According to PET-OMat-S (machine-learned potential), Pd5Co5Fe2 (C2/m) has a bulk modulus of 143 GPa. According to vdW-DF2, CuFrF3 (I4/mcm) has a bulk modulus of 31 GPa. According to PET-OMat-S (machine-learned potential), ordered TiNb0.5Ta0.5Co2Si2 (Pmm2) has a bulk modulus of 173 GPa. According to Stillinger-Weber (force field), ordered ZnTe0.2S0.4Se0.4 (P1) has a bulk modulus of 79 GPa.